Task: estimate the DFT-r2SCAN result for Cr23C6 (Fm-3m).
Answer: volumetric mass density 6.85 g/cm³, ΔE vs. competing phases 95 meV atom⁻¹, E_coh per atom 4.25 eV per atom and DOS at the Fermi level 0.51 per eV per atom
Experimentally, it has a density of 6.99 g/cm³ (cubic, theoretical density) and a cohesive energy of 5.02 eV per atom (cubic, atomization energy from thermochemical data at 298 K).

Task: estimate the DFT-r2SCAN result for the platinum thallium arsenide Pt3TlAs (P4mm).
Answer: E_form -0.3 eV per atom

Task: estimate the r2SCAN's bands fitted to HSE06's (with spin-orbit coupling) result for the silver indium telluride AgIn5Te8 (P-42m).
Answer: HSE06+SOC band gap of the bands used 0.90 eV

Task: estimate the PBEsol, with the gap widened to HSE06's result for the cesium zinc phosphide CsZnP (P6_3/mmc).
Answer: electronic dielectric constant with a scissor shift to the HSE06 band gap 7.9 and static dielectric constant with the band gap corrected to the HSE06 value 13.6

Task: estimate the phonons alone in PBEsol, with the spins held in order, at 300 K result for the iron iridium silicide Fe5IrSi2 (R3m).
Answer: phonon-limited electrical resistivity at room temperature 14.27 μΩ·cm and electronic mean free path ℓ (300 K, phonon scattering only) 16.0 nm

Q: What does DFT-HSE06 give for ordered CaHg0.5Zn0.5S2 (I-42m)?
A: The calculated direct gap E_g^dir is 2.67 eV, the calculated energy gap including spin-orbit interaction is 2.53 eV, the volumetric mass density is 3.69 g/cm³ and the ΔE vs. competing phases is 187 meV atom⁻¹.

Task: estimate the DFT-r2SCAN result for double perovskite Sr2InTaO6 (temperature: 300).
Answer: lattice thermal conductivity along the c axis at room temperature (BTE, r2SCAN) 4.16 W/m·K

Task: estimate the DFT-r2SCAN result for the (010) surface of SiNCl (Pca21).
Answer: VBM depth below vacuum 7.7 eV